At the PET-MAD-S 1.6 (machine-learned potential) level, Li2TaNbO6 (R3) shows a mixing enthalpy with respect to R3c LiNbO3 and R3c LiTaO3 of 1.949 meV/atom.